With LAK on r2SCAN geometries, we obtain for an In atom (bonded to 5 O; 3.66 Å from the defect) at an O vacancy (charge 0; the missing O was bonded to 3 In and 1 Ga; nearest metals In at 1.5 Å, In at 2.1 Å, In at 2.4 Å, Ga at 2.8 Å and In at 3.7 Å) in a-InGaZnO₄ (cooling rate 270 K/ps) (remark: such values missed their lab check, which had only other elements; a learned potential made the glass) a quadrupole coupling C_Q of ¹¹⁵In of 173 MHz.